DFT results

Calculations on gaseous toluene with ωB97M-V//ωB97X-D3(BJ) yield an E(cation//cation) − E(cation//neutral) of -0.16 eV.

Calculations on Fe on C's site in 3C-SiC (space group F-43m) (charge +2, 2 unpaired electrons, Fe relaxed off the site, like an interstitial beside a vacancy, no free-carrier scattering, 1e20 defects/cm³) with r2SCAN + T-matrix and Boltzmann transport (remark: this method missed its lab check on dopants that give free carriers; the defect's scattering is probably a little low; leaves out scattering by the defect's spin or reorientation) yield a mode-averaged phonon-defect scattering rate at ν = 2 THz of 0.53 ns⁻¹, a mode-averaged phonon-defect scattering rate at ν = 3 THz of 5.3 ns⁻¹, a mode-averaged phonon-defect scattering rate at ν = 4 THz of 200 ns⁻¹, a mode-averaged phonon-defect scattering rate at ν = 6 THz of 150 ns⁻¹, a mode-averaged phonon-defect scattering rate at ν = 8 THz of 170 ns⁻¹ and a mode-averaged phonon-defect scattering rate at ν = 12 THz of 130 ns⁻¹.

With HSE06 on r2SCAN+rVV10 geometries, we obtain for gadolinium- and titanium-doped Pca2_1 Hf0.5Zr0.5O2 with the two dopants on 6.25% and 3.12% of the cation sites respectively and 1.56% of the O sites vacant for charge compensation (σ = 0, Zr15Hf14Gd2TiO63 SQS (one configuration), homogeneous P reversal through Pbcm, O anions traversing the metal planes) (remark: 4f levels left out) a calculated electronic band gap (at the transition state) of 4.5 eV.

Calculations on Li impurity in hexagonal tantalum disilicide (space group #180) (rich conditions defined by equilibrium with the elemental solids or by vacancy formation energies falling to zero, other intermetallic or compound phases disregarded) with r2SCAN (remark: not checked against measurements) yield a Ta-rich equilibrium activation enthalpy of interstitial diffusion, with its most stable site as the zero of energy of 3.90 eV and a Si-rich equilibrium activation enthalpy of interstitial diffusion, with its most stable site as the zero of energy of 3.22 eV.

With r2SCAN, we obtain for a C_i center in wurtzite aluminum nitride (overall spin moment 1 μB when the defect charge is -1, 0 μB when it is -2, metastable arrangement when it is -1) (remark: such values missed their lab check) an emission linewidth at 0 K for hole capture by the -2 charge state of 0.58 eV.

With HSE06, we obtain for a W_Al center in monoclinic Al7BN8 (space group #8) (ordered compound, not a random alloy, Wyckoff site 4b, 4 × N at d_avg = 1.90 Å) an emission linewidth at 300 K for hole capture by the +1 charge state of 0.71 eV.

Calculations on B migration by the interstitial mechanism in HfSiO4 (space group I41/amd) (path: the lowest for long-range travel along one line, charge +3) with r2SCAN (remark: not checked against measurements) yield an Em(ΔV/V0 = -1.5%, hydrostatic strain) of 0.572 eV, an Em(ΔV/V0 = +1.5%, hydrostatic strain) of 0.497 eV, a migration energy at -2% biaxial strain in the (001) plane of 0.653 eV, a migration energy at +2% biaxial strain in the (001) plane of 0.422 eV, an activation energy for migration in the most favorable orientation, uniaxially stressed along [100] to -1% strain of 0.554 eV and an activation energy for migration in the most favorable orientation, uniaxially stressed along [100] to +1% strain of 0.496 eV.

With binary-encounter-Bethe (BEB) theory on Hartree-Fock orbitals with an ωB97M-V threshold, we obtain for gaseous CH2Cl2 (name: dichloromethane) a peak electron-impact total ionization cross section (TICS) of 8.90 Å².

Calculations on wurtzite GaN with Nd on 8.33% of the cation sites (stress-free, one quasi-random Ga44Nd4N48 cell) with r2SCAN (remark: not checked against measurements) yield a cell length a of 3.250 angstrom and a unit-cell parameter c of 5.248 angstrom.

With r2SCAN, we obtain for an O atom (neighbours Zn at 1.88 Å (which has 4 O), Zn at 1.98 Å (4 O), Zn at 2.05 Å (4 O), In at 2.28 Å (6 O)) in amorphous In-Zn mixed oxide with a molar In-to-Zn ratio of 1:3 (defect-free quenched configuration #3) (remark: not checked against measurements; a learned potential made the glass) an initial-state ΔBE(O 1s) vs. the O mean in the defect-free film of -0.20 eV.

Calculations on the reaction CCHCC* → CHC* + C2* on Ir(211) with harmonic transition-state theory on r2SCAN+rVV10//rev-vdW-DF2 (remark: the same calculation in rev-vdW-DF2 missed its lab check on barriers) yield a log10 kf(200 °C) in s⁻¹ of 2.4, a log10 kf(300 °C) in s⁻¹ of 4.4, a log10 kf(400 °C) in s⁻¹ of 5.8 and a log10 of the reverse rate constant in s⁻¹ at 300 °C, per site at unit coverages of -5.4.

With PBE0-D3(BJ)//ωB97X-D3(BJ), we obtain for gaseous MoCl(OMe) (name: chloro(methoxo)molybdenum) (remark: not checked against measurements) an ionisation energy (vertical) of 7.90 eV, an adiabatic ionisation potential (AIP) of 7.41 eV, a VEA of 0.71 eV, an adiabatic electron affinity (EA_a) of 1.45 eV and a vertical detachment energy of the anion of 2.01 eV.